DFT results

the aqueous cleavage of the Hf-O bond of Hf(OH)F2-OHf(OH)3 (a cluster model of HfO2) by acid hydrolysis with H3O⁺, 3 further explicit waters, etchant at 1 mol/L, hydrolysis / ωB97M-V/C-PCM//B3LYP-D4 (remark: this method missed its lab check; the metal has fewer neighbors than in many solids, so may react far more easily than its film; the metal may hold too few waters; ωB97M-V's barriers on metals are below measured ones; forms with a further bridge, which can be much lower, were left out) / Gibbs energy barrier at 25 °C (largest rise from the reactants or any minimum reached first) 73.7 kJ/mol / log10 of the Eyring rate per bond in s⁻¹ (25 °C, 1 mol/L of etchant) -0.1
Ti-O bond breaking by F⁻(aq) in TiO$_{2}$ modeled as a Ti(OH)$_{3}$-OTi(OH)$_{3}$ cluster, 6 additional explicit waters, etchant concentration 1 mol/L, via initial coordination of the entering group to the metal / ωB97M-V/SMD//B3LYP-D4 (remark: this method missed its lab check; the metal has fewer neighbors than in many solids, so may react far more easily than its film; the metal may hold too few waters; ωB97M-V's barriers on metals are below measured ones; forms with a further bridge, which can be much lower, were left out) / Gibbs energy barrier at 25 °C (largest rise from the reactants or any minimum reached first) 36.2 kJ/mol / log10 of the Eyring rate per bond in s⁻¹ (25 °C, 1 mol/L of etchant) 6.5
Si–Si oxidation by HO$_{2}$⁻(aq) in silicon modeled as the Si(SiH$_{3}$)F$_{2}$-SiH$_{3}$ cluster, 2 additional explicit water molecules, 1 M etchant, stepwise oxidation / LC-ωPBE-D3(BJ)/SMD//B3LYP-D4 (remark: this method missed its lab check) / Gibbs energy barrier at 25 °C (largest rise from the reactants or any minimum reached first) 40.6 kJ/mol / log10 of the Eyring rate per bond in s⁻¹ (25 °C, 1 mol/L of etchant) 5.7
Ge–O bond breaking by H$_{3}$PO$_{4}$(aq) in the oxide of SiGe modeled as a Ge(OH)$_{3}$-OSiH$_{3}$ cluster, no further explicit waters, etchant at 1 mol/L, an alternative to the lowest path found, associative path / ωB97M-V/C-PCM//B3LYP-D4 (remark: this method missed its lab check) / Gibbs energy barrier at 25 °C (largest rise from the reactants or any minimum reached first) 41.0 kJ/mol